Relaxed structures from a DFT study of Cl on C's site at the C core of the basal 30° Shockley partial in SiC (P63mc)

They can include metastable forms and reference structures, such as a clean host or a free molecule. Learned potentials proposed many of the starting structures, and made any amorphous part.

The defect in the dipole's cell (C447ClSi448, charge +2, net moment 1 μB), relaxed in r2SCAN:
896
Lattice="19.1785 -20.1684 -0.681 18.2296 20.1684 0.7312 0 0 12.3107" pbc="T T T"
Si 20.825 -2.2 0.129
C 15.393 -0.333 0.061
Si 12.148 0.403 0.059
C 17.266 -17.957 0.194
Si 20.822 -17.329 0.199
C 20.9 -5.353 0.239
Si 19.112 -4.73 0.225
C 19.056 -2.835 0.152
C 24.434 -2.8 0.183
Si 15.504 -2.227 0.18
Si 26.21 -2.137 0.196
C 15.55 -15.434 0.286
C 20.882 -15.44 0.252
Si 19.107 -14.807 0.261
C 19.139 -12.913 0.291
C 24.496 -12.918 0.316
Si 15.584 -12.291 0.324
Si 20.922 -12.287 0.292
C 15.593 -10.405 0.323
C 20.932 -10.397 0.302
Si 17.371 -9.775 0.301
Si 22.713 -9.76 0.324
C 17.364 -7.88 0.282
C 22.707 -7.86 0.317
Si 15.588 -7.268 0.296
Si 20.921 -7.244 0.282
C 15.566 -5.378 0.266
Si 13.792 -4.769 0.306
Si 24.476 -4.695 0.277
C 13.742 -2.868 0.26
C 13.805 -12.903 0.364
Si 26.286 -12.301 0.362
C 10.257 -10.389 0.427
C 26.287 -10.401 0.385
Si 12.037 -9.779 0.374
C 12.033 -7.887 0.355
Si 10.255 -7.29 0.415
Si 26.285 -7.209 0.392
C 10.252 -5.375 0.427
C 26.281 -5.299 0.358
Si 10.244 -2.745 0.443
Si 28.07 -9.764 0.452
C 28.067 -7.855 0.478
Si 8.436 -4.832 0.51
Si 29.894 -4.698 0.544
C 31.672 -5.35 0.598
C 8.453 -2.93 0.567
C 29.939 -2.801 0.604
Cl 10.232 -0.495 0.56
C 3.216 -2.844 0.67
Si 4.986 -2.223 0.658
Si 31.751 -2.191 0.691
C 5.071 -0.324 0.752
C 31.878 -0.297 0.838
Si 3.308 0.316 0.779
Si 35.414 0.321 0.841
Si 8.289 0.405 0.756
Si 30.141 0.344 0.911
C 3.417 2.205 0.879
C 8.8 2.156 1.008
C 30.201 2.243 1.026
Si 6.989 2.846 0.953
Si 33.735 2.845 0.963
C 7.075 4.712 1.003
Si 5.283 5.357 0.969
Si 28.479 2.971 1.142
Si 10.696 5.306 1.128
Si 32.015 5.373 1.07
C 10.689 7.212 1.126
C 28.49 4.828 1.163
Si 26.71 5.42 1.24
C 26.708 7.299 1.232
Si 12.473 7.859 1.206
Si 28.487 7.901 1.172
C 12.464 9.755 1.216
Si 24.924 10.394 1.228
C 24.926 12.28 1.225
Si 12.471 12.925 1.249
C 24.999 2.253 1.314
C 12.499 4.694 1.258
C 23.183 4.754 1.321
Si 16.083 5.354 1.324
Si 21.407 5.373 1.34
C 16.053 7.247 1.282
C 21.384 7.265 1.308
Si 17.83 7.878 1.303
Si 23.154 7.895 1.284
C 17.817 9.766 1.293
C 23.148 9.777 1.267
Si 14.249 10.392 1.262
Si 19.596 10.399 1.293
C 14.252 12.291 1.283
C 19.602 12.293 1.302
Si 17.824 12.915 1.31
Si 23.153 12.904 1.272
C 17.85 14.805 1.342
C 23.17 14.793 1.304
Si 16.077 15.439 1.341
Si 21.401 15.429 1.341
Si 25.077 0.353 1.435
C 14.347 2.186 1.416
C 19.709 2.216 1.424
Si 12.538 2.819 1.375
Si 17.926 2.84 1.422
Si 23.226 2.865 1.369
C 17.867 4.726 1.355
C 16.129 17.334 1.403
Si 17.915 17.964 1.421
C 23.345 -0.297 1.523
Si 19.816 0.321 1.527
C 17.998 19.859 1.5
C 18.062 -0.322 1.563
Si 14.529 0.295 1.614
C 19.925 -17.958 1.725
Si 18.158 -17.328 1.742
C 16.398 -2.848 1.721
C 21.733 -2.823 1.69
Si 18.161 -2.212 1.678
Si 23.505 -2.181 1.686
C 12.752 -0.356 1.69
C 18.212 -15.439 1.795
Si 16.442 -14.806 1.825
Si 21.78 -14.807 1.802
C 21.814 -12.912 1.83
Si 18.25 -12.29 1.835
C 18.26 -10.402 1.839
Si 20.039 -9.768 1.838
C 14.704 -7.89 1.845
C 20.033 -7.872 1.823
Si 18.252 -7.256 1.814
C 18.23 -5.366 1.776
C 23.584 -5.334 1.818
Si 16.451 -4.745 1.787
Si 21.787 -4.718 1.772
C 27.207 -2.721 1.815
Si 12.87 -2.258 1.804
C 16.47 -12.913 1.854
Si 12.924 -12.279 1.913
Si 23.6 -12.286 1.854
C 12.929 -10.397 1.905
C 23.609 -10.393 1.87
Si 14.708 -9.781 1.866
Si 25.392 -9.756 1.915
C 25.388 -7.847 1.92
Si 12.929 -7.291 1.885
Si 23.599 -7.229 1.861
C 12.92 -5.407 1.868
Si 27.192 -4.653 1.903
Si 9.364 -9.78 1.973
C 9.362 -7.894 1.96
Si 7.581 -7.293 2.029
Si 28.965 -7.221 2.035
Si 11.155 -4.833 1.995
C 11.122 -2.924 2.009
C 7.585 -5.412 2.06
C 28.975 -5.317 2.052
Si 5.819 -4.76 2.115
Si 29.051 -2.159 2.144
Si 32.579 -4.721 2.161
C 5.855 -2.862 2.177
C 32.63 -2.825 2.229
Si 7.62 -2.267 2.155
Si 2.338 -2.209 2.222
Si 34.427 -2.201 2.269
C 7.701 -0.359 2.285
C 2.415 -0.313 2.3
Si 0.656 0.32 2.32
Si 5.925 0.303 2.332
Si 27.636 0.55 2.348
C 34.518 -0.306 2.368
Si 32.758 0.329 2.404
Si 4.313 2.836 2.441
C 29.273 -0.293 2.455
C 6.096 2.189 2.46
C 32.843 2.22 2.497
C 4.383 4.723 2.493
Si 9.774 2.747 2.649
Si 31.09 2.861 2.567
C 9.787 4.65 2.631
C 31.124 4.751 2.615
Si 7.993 5.324 2.57
C 8.006 7.226 2.588
C 27.62 2.37 2.705
Si 29.369 5.417 2.694
C 29.376 7.296 2.703
Si 9.791 7.856 2.656
C 9.787 9.757 2.681
Si 11.569 10.397 2.746
Si 25.853 2.918 2.824
C 25.827 4.792 2.797
Si 13.402 5.34 2.802
Si 24.055 5.396 2.844
C 13.376 7.234 2.76
C 18.721 7.256 2.848
C 24.043 7.283 2.821
Si 15.157 7.871 2.809
Si 20.494 7.884 2.845
Si 25.817 7.901 2.777
C 15.144 9.76 2.807
C 20.485 9.771 2.83
C 25.815 9.779 2.759
Si 16.925 10.396 2.829
Si 22.26 10.4 2.811
C 11.569 12.301 2.773
C 16.931 12.292 2.844
C 22.266 12.291 2.813
Si 15.151 12.917 2.832
Si 20.491 12.913 2.841
C 11.603 2.135 2.886
C 22.359 2.23 2.927
Si 15.253 2.831 2.949
Si 20.583 2.849 2.949
C 15.194 4.715 2.863
C 20.529 4.737 2.891
Si 18.75 5.363 2.887
C 15.176 14.808 2.864
C 20.513 14.801 2.874
Si 18.743 15.435 2.891
C 18.791 17.33 2.949
C 26.055 -0.247 2.989
Si 22.452 0.336 3.042
C 17.045 2.206 2.97
C 15.44 -0.339 3.135
C 20.705 -0.311 3.086
Si 17.181 0.312 3.088
C 19.056 -2.835 3.231
Si 20.823 -2.199 3.208
C 17.266 -17.956 3.272
Si 20.82 -17.327 3.278
C 20.881 -15.439 3.33
Si 19.106 -14.807 3.34
C 15.575 -5.382 3.343
C 20.9 -5.354 3.318
Si 19.112 -4.731 3.304
C 13.764 -2.875 3.328
C 24.45 -2.787 3.259
Si 15.517 -2.23 3.256
Si 26.238 -2.117 3.28
Si 11.812 0.259 3.284
C 15.55 -15.434 3.364
C 13.806 -12.904 3.441
C 19.138 -12.912 3.369
C 24.497 -12.92 3.394
Si 15.585 -12.292 3.401
Si 20.921 -12.287 3.371
C 15.595 -10.407 3.4
C 20.932 -10.397 3.381
Si 17.372 -9.776 3.379
Si 22.713 -9.761 3.403
C 12.035 -7.9 3.433
C 17.367 -7.882 3.359
C 22.707 -7.861 3.395
Si 15.592 -7.27 3.375
Si 20.921 -7.245 3.361
C 26.283 -5.299 3.434
Si 13.804 -4.773 3.386
Si 24.481 -4.689 3.354
C 10.256 -10.39 3.504
C 26.287 -10.401 3.463
Si 12.038 -9.784 3.452
Si 28.07 -9.764 3.53
Si 10.251 -7.311 3.495
Si 26.286 -7.209 3.469
C 10.244 -5.44 3.507
C 28.067 -7.855 3.555
Si 8.472 -4.803 3.594
Si 29.893 -4.699 3.627
Si 10.229 -2.337 3.615
C 31.671 -5.35 3.676
C 8.472 -2.918 3.654
C 3.208 -2.846 3.746
C 29.935 -2.803 3.694
Si 4.976 -2.225 3.739
Si 31.746 -2.187 3.776
C 5.039 -0.328 3.832
C 31.859 -0.293 3.935
Si 3.293 0.317 3.855
Si 8.578 0.273 3.884
Si 35.416 0.322 3.918
Si 30.101 0.352 4.006
C 3.413 2.206 3.959
Si 7.019 2.814 4.038
Si 33.735 2.846 4.04
Si 5.29 5.352 4.048
C 10.218 -0.511 4.127
C 8.802 2.141 4.099
C 30.204 2.241 4.11
C 7.076 4.699 4.081
Si 32.016 5.373 4.147
Si 7.107 7.867 4.122
Si 28.474 2.928 4.229
C 28.485 4.804 4.245
Si 10.701 5.306 4.203
C 10.69 7.214 4.202
C 12.504 4.69 4.325
Si 26.712 5.414 4.318
C 26.708 7.295 4.309
Si 12.474 7.86 4.283
Si 28.486 7.902 4.25
C 12.464 9.755 4.294
C 23.148 9.776 4.344
Si 14.249 10.393 4.34
Si 24.924 10.393 4.307
C 24.925 12.277 4.305
Si 12.471 12.925 4.327
Si 23.152 12.903 4.35
C 24.999 2.262 4.389
Si 12.547 2.803 4.423
Si 23.227 2.866 4.445
C 17.868 4.726 4.433
C 23.182 4.754 4.398
Si 16.083 5.354 4.402
Si 21.406 5.373 4.418
C 16.053 7.247 4.359
C 21.383 7.265 4.386
Si 17.83 7.878 4.381
Si 23.153 7.895 4.361
C 17.817 9.766 4.37
Si 19.596 10.399 4.371
C 14.252 12.292 4.361
C 19.602 12.292 4.38
Si 17.825 12.915 4.388
C 17.85 14.805 4.42
C 23.167 14.79 4.382
Si 16.077 15.438 4.419
Si 21.399 15.428 4.419
Si 25.116 0.37 4.496
C 14.363 2.19 4.485
C 19.71 2.216 4.503
Si 17.927 2.839 4.501
C 16.13 17.333 4.48
Si 17.915 17.964 4.499
C 18.062 -0.321 4.649
C 23.365 -0.288 4.584
Si 19.814 0.321 4.61
C 17.998 19.859 4.579
C 12.861 -0.372 4.721
Si 14.557 0.298 4.651
C 19.925 -17.959 4.804
Si 18.158 -17.328 4.821
Si 21.789 -4.716 4.849
C 16.399 -2.848 4.804
C 21.737 -2.82 4.766
Si 18.16 -2.211 4.759
Si 23.51 -2.173 4.759
C 18.212 -15.439 4.874
Si 16.442 -14.806 4.904
Si 21.782 -14.807 4.879
C 16.469 -12.913 4.933
C 21.815 -12.912 4.908
Si 18.25 -12.29 4.913
Si 23.602 -12.289 4.932
C 18.26 -10.402 4.918
C 23.609 -10.395 4.948
Si 14.71 -9.784 4.944
Si 20.039 -9.768 4.917
C 14.709 -7.898 4.922
C 20.033 -7.872 4.902
Si 18.253 -7.256 4.893
Si 23.599 -7.229 4.937
C 12.934 -5.426 4.94
C 18.231 -5.367 4.855
C 23.585 -5.334 4.892
Si 16.452 -4.745 4.867
C 27.198 -2.731 4.896
Si 12.886 -2.27 4.871
Si 12.924 -12.279 4.991
C 12.93 -10.4 4.984
Si 25.393 -9.756 4.993
C 9.36 -7.903 5.043
C 25.389 -7.846 4.998
Si 12.936 -7.298 4.96
Si 11.161 -4.853 5.024
Si 27.189 -4.657 4.982
C 11.175 -3.019 5.02
Si 9.362 -9.783 5.054
Si 7.585 -7.287 5.105
Si 28.965 -7.223 5.113
C 7.588 -5.408 5.131
C 28.973 -5.321 5.13
Si 5.822 -4.76 5.19
Si 32.581 -4.723 5.238
Si 7.595 -2.253 5.217
Si 29.022 -2.147 5.223
C 5.84 -2.87 5.252
C 32.635 -2.828 5.305
Si 2.339 -2.209 5.303
Si 34.429 -2.201 5.346
C 7.608 -0.359 5.323
C 2.418 -0.313 5.385
C 34.525 -0.306 5.444
Si 0.657 0.319 5.402
Si 5.915 0.306 5.39
C 29.161 -0.262 5.516
Si 32.77 0.331 5.473
C 6.093 2.189 5.536
Si 4.321 2.837 5.519
C 32.846 2.221 5.575
Si 31.094 2.863 5.641
C 4.383 4.722 5.57
Si 8 5.317 5.642
Si 9.802 2.747 5.697
C 9.797 4.654 5.706
C 31.125 4.752 5.692
C 8.007 7.224 5.665
Si 9.791 7.855 5.732
C 27.591 2.373 5.778
Si 29.37 5.419 5.764
C 13.375 7.233 5.837
C 29.377 7.297 5.778
C 9.787 9.756 5.758
C 25.814 9.776 5.837
Si 11.569 10.396 5.824
C 10.252 -0.52 5.904
C 11.644 2.154 5.945
Si 25.838 2.928 5.899
C 15.193 4.716 5.942
C 25.821 4.798 5.877
Si 13.4 5.336 5.875
Si 24.051 5.399 5.922
C 18.721 7.256 5.926
C 24.041 7.284 5.898
Si 15.156 7.87 5.887
Si 20.494 7.884 5.923
Si 25.816 7.899 5.854
C 15.144 9.76 5.884
C 20.485 9.771 5.908
Si 16.925 10.396 5.907
Si 22.26 10.4 5.889
C 11.569 12.301 5.851
C 16.931 12.291 5.922
C 22.266 12.29 5.892
Si 15.151 12.916 5.91
Si 20.491 12.913 5.92
C 15.177 14.807 5.942
C 25.949 -0.284 6.045
C 17.044 2.207 6.049
C 22.363 2.23 6.005
Si 15.251 2.83 6.02
Si 20.585 2.848 6.027
C 20.53 4.736 5.969
Si 18.75 5.363 5.965
C 20.513 14.801 5.953
Si 18.743 15.435 5.969
C 18.791 17.33 6.029
Si 22.464 0.336 6.113
Si 27.59 0.554 6.141
C 15.423 -0.333 6.218
C 20.714 -0.311 6.164
Si 11.887 0.266 6.167
Si 17.169 0.313 6.173
C 19.058 -2.835 6.311
C 24.433 -2.8 6.338
Si 15.511 -2.223 6.335
Si 20.826 -2.199 6.286
C 17.265 -17.957 6.351
Si 20.825 -17.329 6.356
C 15.55 -15.434 6.442
C 20.883 -15.441 6.408
Si 19.108 -14.808 6.418
C 19.139 -12.913 6.447
Si 20.923 -12.288 6.449
C 17.366 -7.881 6.438
Si 20.922 -7.244 6.438
C 15.572 -5.38 6.421
C 20.901 -5.354 6.396
Si 19.113 -4.731 6.382
Si 24.475 -4.695 6.432
C 13.76 -2.872 6.414
Si 26.21 -2.137 6.351
C 13.805 -12.904 6.52
C 24.5 -12.926 6.472
Si 15.584 -12.291 6.481
C 15.594 -10.406 6.48
C 20.932 -10.398 6.459
C 26.287 -10.402 6.541
Si 12.038 -9.783 6.53
Si 17.371 -9.775 6.457
Si 22.714 -9.761 6.48
C 12.035 -7.898 6.51
C 22.708 -7.861 6.473
Si 15.59 -7.268 6.451
Si 26.285 -7.209 6.548
C 26.281 -5.299 6.514
Si 13.797 -4.767 6.458
Si 10.258 -2.331 6.488
C 10.257 -10.393 6.584
Si 28.07 -9.765 6.607
C 28.067 -7.855 6.633
Si 10.253 -7.302 6.57
C 10.248 -5.43 6.571
Si 8.48 -4.793 6.655
Si 29.894 -4.698 6.699
C 8.491 -2.909 6.7
C 31.672 -5.35 6.753
C 3.213 -2.845 6.827
C 29.939 -2.801 6.759
Si 4.984 -2.223 6.814
Si 31.751 -2.191 6.847
Si 8.668 0.245 6.768
C 5.058 -0.328 6.915
Si 3.308 0.315 6.941
C 31.878 -0.297 6.994
Si 35.413 0.321 6.998
C 3.418 2.204 7.037
Si 30.141 0.344 7.066
Si 7.046 2.792 7.101
Si 33.734 2.845 7.119
Si 5.298 5.342 7.123
C 8.851 2.112 7.154
C 30.201 2.243 7.181
C 7.089 4.685 7.156
Si 32.015 5.373 7.226
Si 7.109 7.865 7.198
Si 28.479 2.971 7.297
C 28.49 4.828 7.319
Si 10.701 5.306 7.278
C 10.69 7.215 7.281
Si 28.487 7.9 7.328
C 12.503 4.694 7.405
Si 26.71 5.418 7.396
C 16.052 7.247 7.437
C 26.708 7.297 7.387
Si 12.473 7.859 7.36
Si 23.153 7.895 7.44
C 12.464 9.755 7.371
C 17.817 9.766 7.448
C 23.148 9.776 7.422
Si 14.249 10.393 7.417
Si 19.595 10.399 7.449
Si 24.924 10.394 7.384
C 14.252 12.291 7.438
C 24.926 12.279 7.381
Si 12.471 12.925 7.404
Si 23.154 12.904 7.428
C 24.999 2.253 7.47
Si 12.545 2.808 7.485
Si 23.226 2.865 7.526
C 17.867 4.727 7.511
C 23.183 4.753 7.477
Si 16.082 5.354 7.479
Si 21.406 5.373 7.496
C 21.383 7.265 7.464
Si 17.829 7.878 7.459
C 19.601 12.292 7.458
Si 17.824 12.915 7.466
C 17.85 14.805 7.498
C 23.17 14.79 7.46
Si 16.077 15.438 7.497
Si 21.403 15.429 7.496
Si 25.077 0.353 7.592
C 14.354 2.193 7.563
C 19.709 2.216 7.58
Si 17.926 2.839 7.576
C 16.129 17.334 7.559
Si 17.914 17.964 7.578
C 18.063 -0.322 7.724
C 23.346 -0.297 7.68
Si 14.494 0.302 7.714
Si 19.815 0.321 7.687
C 17.995 19.859 7.659
C 21.733 -2.823 7.847
Si 18.159 -2.211 7.836
Si 23.506 -2.181 7.843
C 12.735 -0.355 7.774
C 19.926 -17.959 7.881
Si 18.16 -17.328 7.898
C 18.23 -5.366 7.933
Si 16.45 -4.743 7.942
Si 21.787 -4.718 7.929
C 16.397 -2.848 7.881
Si 12.849 -2.244 7.934
C 18.212 -15.439 7.951
Si 16.443 -14.806 7.981
Si 21.786 -14.812 7.955
C 16.47 -12.913 8.011
C 21.817 -12.915 7.985
Si 18.25 -12.29 7.991
Si 23.603 -12.291 8.007
C 18.26 -10.402 7.995
C 23.61 -10.396 8.025
Si 14.706 -9.778 8.021
Si 20.039 -9.768 7.994
C 14.7 -7.886 8
C 20.032 -7.872 7.979
Si 12.923 -7.28 8.034
Si 18.252 -7.255 7.97
Si 23.599 -7.229 8.016
C 12.909 -5.393 8.014
C 23.584 -5.334 7.974
C 27.207 -2.721 7.971
Si 12.924 -12.279 8.07
C 12.928 -10.398 8.062
Si 9.363 -9.78 8.131
Si 25.393 -9.757 8.07
C 9.361 -7.899 8.118
C 25.388 -7.847 8.076
Si 11.133 -4.789 8.075
Si 27.192 -4.653 8.059
C 11.103 -2.889 8.066
Si 7.586 -7.283 8.178
Si 28.965 -7.222 8.19
C 7.595 -5.402 8.203
C 28.975 -5.318 8.207
Si 5.831 -4.755 8.263
Si 32.579 -4.721 8.317
C 5.868 -2.86 8.324
Si 7.646 -2.261 8.272
Si 29.051 -2.159 8.3
C 32.63 -2.825 8.385
Si 2.341 -2.209 8.378
Si 34.427 -2.201 8.425
C 7.785 -0.367 8.358
Si 6 0.294 8.438
C 2.416 -0.314 8.46
C 34.516 -0.306 8.525
Si 0.658 0.319 8.479
Si 27.636 0.55 8.503
C 29.274 -0.293 8.611
Si 32.758 0.329 8.56
C 6.121 2.177 8.609
Si 4.334 2.826 8.591
C 4.391 4.715 8.647
C 32.842 2.219 8.653
Si 31.09 2.861 8.723
Si 7.999 5.316 8.716
C 8.007 7.223 8.742
Si 9.792 2.741 8.766
C 9.793 4.649 8.783
C 31.124 4.751 8.771
Si 9.791 7.855 8.809
C 9.787 9.756 8.836
C 27.62 2.37 8.861
Si 13.4 5.339 8.949
Si 29.369 5.417 8.85
C 13.375 7.234 8.915
C 29.376 7.296 8.86
Si 25.817 7.9 8.932
C 25.815 9.777 8.915
Si 11.569 10.396 8.901
C 11.569 12.301 8.928
C 11.631 2.166 9.023
Si 25.853 2.918 8.98
C 15.192 4.715 9.019
C 20.528 4.737 9.047
C 25.827 4.792 8.953
Si 18.749 5.363 9.042
Si 24.055 5.396 8.999
C 18.721 7.256 9.004
C 24.043 7.282 8.976
Si 15.156 7.87 8.965
Si 20.494 7.884 9.001
C 15.143 9.76 8.962
C 20.485 9.771 8.986
Si 16.925 10.396 8.985
Si 22.26 10.4 8.966
C 16.93 12.291 9
C 22.266 12.291 8.969
Si 15.151 12.916 8.987
Si 20.491 12.913 8.997
C 15.176 14.808 9.02
C 20.514 14.802 9.03
Si 18.744 15.435 9.047
C 26.056 -0.247 9.145
C 17.04 2.206 9.126
C 22.358 2.23 9.084
Si 15.25 2.83 9.092
Si 20.582 2.849 9.105
C 18.792 17.33 9.106
C 20.704 -0.312 9.244
Si 17.16 0.312 9.238
Si 22.452 0.336 9.199
C 15.402 -0.336 9.272
Si 11.831 0.296 9.266
C 17.266 -17.957 9.427
Si 20.826 -17.331 9.431
C 19.054 -2.835 9.389
C 24.45 -2.787 9.415
Si 15.5 -2.227 9.405
Si 20.822 -2.199 9.365
Si 26.238 -2.117 9.435
C 15.55 -15.434 9.519
C 20.885 -15.442 9.484
Si 19.108 -14.808 9.494
C 19.14 -12.914 9.525
C 24.499 -12.923 9.55
Si 20.923 -12.288 9.525
C 20.932 -10.398 9.536
Si 17.37 -9.774 9.534
C 17.363 -7.879 9.515
Si 15.587 -7.265 9.528
Si 20.921 -7.244 9.516
C 15.565 -5.375 9.497
C 20.899 -5.354 9.474
Si 13.791 -4.761 9.528
Si 19.111 -4.73 9.46
Si 24.482 -4.689 9.509
C 13.737 -2.861 9.482
C 13.806 -12.903 9.598
Si 15.585 -12.29 9.557
C 15.593 -10.404 9.556
C 26.288 -10.402 9.619
Si 12.037 -9.779 9.606
Si 22.713 -9.761 9.557
C 12.034 -7.892 9.586
C 22.706 -7.862 9.55
Si 10.255 -7.294 9.638
Si 26.286 -7.209 9.624
C 10.249 -5.41 9.638
C 26.284 -5.299 9.59
Si 10.231 -2.332 9.642
C 10.256 -10.387 9.662
Si 28.07 -9.765 9.684
C 28.067 -7.855 9.71
Si 8.472 -4.796 9.736
C 10.245 -0.504 9.657
C 31.671 -5.351 9.832
Si 29.893 -4.699 9.782
C 8.478 -2.913 9.799
C 29.935 -2.803 9.849
C 3.22 -2.844 9.901
Si 4.995 -2.226 9.881
Si 31.746 -2.187 9.931
C 5.083 -0.329 9.959
Si 3.317 0.314 10
Si 8.633 0.28 9.966
C 31.858 -0.293 10.09
Si 35.416 0.321 10.074
C 3.424 2.202 10.109
Si 30.1 0.352 10.161
C 8.829 2.139 10.244
Si 7.033 2.809 10.179
Si 33.735 2.846 10.195
C 7.083 4.694 10.235
Si 5.294 5.348 10.201
C 30.203 2.241 10.265
Si 32.016 5.373 10.303
Si 7.108 7.866 10.274
Si 28.474 2.928 10.384
C 28.485 4.804 10.4
Si 10.698 5.305 10.353
C 10.689 7.212 10.359
Si 12.473 7.858 10.439
Si 28.487 7.904 10.406
C 12.464 9.754 10.449
C 24.999 2.262 10.544
C 12.503 4.696 10.485
Si 26.712 5.414 10.474
C 16.052 7.246 10.516
C 21.384 7.266 10.541
C 26.709 7.296 10.465
Si 17.829 7.878 10.536
Si 23.154 7.895 10.517
C 17.817 9.766 10.526
C 23.149 9.777 10.499
Si 14.248 10.392 10.495
Si 19.595 10.399 10.526
Si 24.924 10.395 10.46
C 14.252 12.291 10.516
C 19.602 12.292 10.535
C 24.927 12.28 10.455
Si 12.471 12.925 10.482
Si 17.825 12.915 10.544
Si 23.154 12.905 10.503
C 23.172 14.793 10.533
C 14.355 2.191 10.641
Si 12.549 2.82 10.553
Si 23.227 2.866 10.6
C 17.865 4.725 10.589
C 23.182 4.755 10.553
Si 16.081 5.353 10.557
Si 21.407 5.374 10.573
C 17.85 14.805 10.576
Si 16.077 15.438 10.574
Si 21.403 15.429 10.572
C 16.13 17.333 10.636
C 23.365 -0.288 10.74
Si 25.116 0.37 10.652
C 19.706 2.215 10.659
Si 17.923 2.838 10.655
Si 17.916 17.964 10.655
C 17.998 19.859 10.735
C 18.047 -0.322 10.801
Si 14.539 0.303 10.787
Si 19.807 0.32 10.764
C 21.737 -2.82 10.921
Si 18.153 -2.211 10.912
Si 23.51 -2.173 10.915
C 12.779 -0.362 10.856
C 19.928 -17.96 10.957
Si 18.16 -17.329 10.974
C 18.213 -15.44 11.028
Si 21.781 -14.808 11.033
Si 18.25 -7.255 11.047
C 18.225 -5.365 11.01
C 23.585 -5.334 11.048
Si 16.445 -4.742 11.02
Si 21.789 -4.716 11.004
C 16.387 -2.845 10.956
Si 12.873 -2.261 11.028
Si 16.442 -14.806 11.058
C 16.47 -12.913 11.088
C 21.816 -12.913 11.063
Si 12.924 -12.277 11.146
Si 18.25 -12.29 11.068
Si 23.601 -12.287 11.085
C 12.928 -10.395 11.139
C 18.26 -10.401 11.072
C 23.609 -10.394 11.103
Si 14.708 -9.779 11.099
Si 20.039 -9.768 11.071
Si 25.393 -9.756 11.147
C 14.704 -7.889 11.078
C 20.031 -7.871 11.056
Si 12.93 -7.289 11.111
Si 23.599 -7.229 11.092
C 12.923 -5.406 11.093
Si 11.157 -4.838 11.144
Si 27.189 -4.657 11.137
C 27.198 -2.731 11.052
Si 9.366 -9.774 11.209
C 9.366 -7.883 11.196
C 25.389 -7.846 11.153
C 11.132 -2.944 11.166
Si 7.582 -7.29 11.255
Si 28.965 -7.223 11.268
C 7.585 -5.41 11.279
C 28.973 -5.322 11.286
Si 5.82 -4.759 11.342
Si 32.581 -4.723 11.393
C 5.856 -2.862 11.408
Si 7.617 -2.261 11.357
Si 29.022 -2.147 11.379
C 32.635 -2.828 11.46
Si 2.345 -2.209 11.454
Si 34.429 -2.201 11.501
C 2.43 -0.313 11.531
C 7.681 -0.349 11.476
Si 5.924 0.302 11.516
C 34.524 -0.306 11.599
Si 0.664 0.319 11.553
Si 32.77 0.331 11.628
C 29.161 -0.262 11.671
C 6.101 2.187 11.687
C 32.846 2.221 11.73
Si 4.317 2.836 11.67
C 4.385 4.721 11.725
Si 9.774 2.748 11.84
Si 31.094 2.863 11.796
C 31.125 4.752 11.847
Si 7.996 5.322 11.793
C 8.007 7.224 11.82
C 27.591 2.373 11.933
C 9.795 4.647 11.865
Si 29.371 5.42 11.919
C 29.377 7.298 11.933
Si 9.792 7.856 11.888
C 9.787 9.756 11.914
C 25.822 4.799 12.032
Si 13.399 5.336 12.033
C 13.374 7.232 11.995
Si 15.156 7.87 12.043
Si 25.818 7.903 12.009
C 15.143 9.759 12.04
C 25.816 9.782 11.992
Si 11.569 10.396 11.979
Si 22.261 10.401 12.043
C 11.569 12.3 12.006
C 22.267 12.292 12.046
C 11.641 2.166 12.112
Si 25.838 2.929 12.054
C 15.19 4.713 12.099
C 20.529 4.736 12.124
Si 18.75 5.363 12.119
Si 24.052 5.401 12.077
C 18.722 7.256 12.081
C 24.042 7.286 12.053
Si 20.495 7.885 12.078
C 20.485 9.771 12.063
Si 16.925 10.395 12.062
C 16.93 12.291 12.077
Si 15.151 12.916 12.065
Si 20.492 12.914 12.074
C 15.177 14.807 12.097
C 20.515 14.803 12.107
Si 18.744 15.436 12.124
C 25.949 -0.285 12.2
C 17.037 2.205 12.206
C 22.362 2.23 12.16
Si 15.247 2.83 12.179
Si 20.584 2.848 12.181
C 18.795 17.331 12.183
C 20.711 -0.312 12.315
Si 17.158 0.312 12.326
Si 22.463 0.336 12.266
Si 27.59 0.554 12.296
